DFT results

## SrCoF₄ (space group I4/mcm, #140)
r2SCAN+U shifted to the HSE06 gap results
direct absorption onset at α = 1 μm⁻¹: 5.85 eV
computed absorption threshold measured from the band-gap energy: 0.87 eV
direct absorption onset at α = 10 μm⁻¹: 6.56 eV
absorption coefficient at 589 nm from direct transitions: 0.00 per μm
ideal solar cell efficiency for a 0.5 μm thick absorber with direct absorption only: 0.0 %

## C₇H₁₁N₃O (space group P2₁/m, #11)
r2SCAN+rVV10 shifted to the HSE06 gap results
direct absorption onset at α = 1 μm⁻¹: 5.53 eV
computed absorption threshold measured from the band-gap energy: 0.10 eV
direct absorption onset at α = 10 μm⁻¹: 6.20 eV
absorption coefficient at 589 nm from direct transitions: 0.00 per μm
ideal solar cell efficiency for a 0.5 μm thick absorber with direct absorption only: 0.0 %

## BiAlS₃ (space group Ama2, #40)
r2SCAN+rVV10 shifted to the HSE06 gap results
direct absorption onset at α = 1 μm⁻¹: 3.06 eV
computed absorption threshold measured from the band-gap energy: 0.41 eV
direct absorption onset at α = 10 μm⁻¹: 3.31 eV
absorption coefficient at 589 nm from direct transitions: 0.00 per μm
ideal solar cell efficiency for a 0.5 μm thick absorber with direct absorption only: 3.7 %

## (C₂H₅N₄)(NO₃) (space group Cc, #9)
r2SCAN+rVV10 shifted to the HSE06 gap results
direct absorption onset at α = 1 μm⁻¹: 5.67 eV
computed absorption threshold measured from the band-gap energy: 0.22 eV
direct absorption onset at α = 10 μm⁻¹: 6.21 eV
absorption coefficient at 589 nm from direct transitions: 0.00 per μm
ideal solar cell efficiency for a 0.5 μm thick absorber with direct absorption only: 0.0 %

## GaSeBr₇ (space group Pc, #7)
r2SCAN+rVV10 shifted to the HSE06 gap results
direct absorption onset at α = 1 μm⁻¹: 3.18 eV
computed absorption threshold measured from the band-gap energy: 0.05 eV
direct absorption onset at α = 10 μm⁻¹: 3.24 eV
absorption coefficient at 589 nm from direct transitions: 0.00 per μm
ideal solar cell efficiency for a 0.5 μm thick absorber with direct absorption only: 2.9 %

## Ra₂ScO₃F (space group I4mm, #107)
r2SCAN shifted to the HSE06 gap results
direct absorption onset at α = 1 μm⁻¹: 5.26 eV
computed absorption threshold measured from the band-gap energy: 0.36 eV
direct absorption onset at α = 10 μm⁻¹: 5.77 eV
absorption coefficient at 589 nm from direct transitions: 0.00 per μm
ideal solar cell efficiency for a 0.5 μm thick absorber with direct absorption only: 0.0 %

## CaGaB₃O₇ (space group Cmme, #67)
r2SCAN shifted to the HSE06 gap results
direct absorption onset at α = 1 μm⁻¹: 7.09 eV
computed absorption threshold measured from the band-gap energy: 0.34 eV
direct absorption onset at α = 10 μm⁻¹: 8.59 eV
absorption coefficient at 589 nm from direct transitions: 0.00 per μm
ideal solar cell efficiency for a 0.5 μm thick absorber with direct absorption only: 0.0 %

## Pr₄Si₂O₇Se₃ (space group I4₁/amd, #141)
r2SCAN shifted to the HSE06 gap results
remark: 4f levels left out
direct absorption onset at α = 1 μm⁻¹: 3.38 eV
computed absorption threshold measured from the band-gap energy: 0.13 eV
direct absorption onset at α = 10 μm⁻¹: 3.76 eV
absorption coefficient at 589 nm from direct transitions: 0.00 per μm
ideal solar cell efficiency for a 0.5 μm thick absorber with direct absorption only: 1.8 %